First-principles data

Q: What does DFT (r2SCAN) give for Ti2In2N (R-3m)?
A: The magnetic moment per atom is 0.00 Bohr magnetons per atom.

Q: What does HSE06 with spin-orbit coupling, on the junction's k-mesh give for BiSb3S6 (P21/m) (donors: 5, acceptors: 5, bias: 0.3)?
A: The calculated E_g of the junction material (with SOC) is 1.54 eV.

Task: estimate the DFT (r2SCAN) result for the (211) surface of Mo2MnB2 (P4/mbm).
Answer: surface energy per unit area 3.14 J/m^2

Q: What does DFT (r2SCAN) give for the YBiO3 (01-12) surface (R3c)?
A: The surface energy per unit area is 0.77 J/m^2.

Task: estimate the G0W0@r2SCAN result for Bi2In3S7 (Cmc2_1).
Answer: band narrowing at E_F from r2SCAN to G0W0 -6 %, r2SCAN+G0W0 occupied QP bandwidth 0.80 eV and quasiparticle renormalization factor Z at E_F from G₀W₀ on top of r²SCAN 0.683

Q: What does r2SCAN+rVV10 give for HfH2S (R3m)?
A: The volume per atom is 10.8 Å³/atom.

Q: What does hybrid DFT (HSE06) give for CuAl3As2Se2 (P-4m2)?
A: The lattice thermal conductivity along the most conductive direction at 300 K from the Boltzmann transport equation with HSE06 is 11.51 W/(m·K).

Q: What does r2SCAN+rVV10 give for the Hg4TeSe2S (114) surface (I-42m)?
A: The surface energy per unit area is 0.32 J/m^2.